Simulation summary

## clean Si(100)-p(2×2) with buckled dimers, reacted SiH2I2 (split into H2ISi (on Si) and I (on Si)), at a coverage of 0.85/nm²
r²SCAN on r²SCAN+rVV10 geometries results
remark: other products may be lower
ΔVL on adsorption with respect to the adsorbate-free substrate: -0.41 eV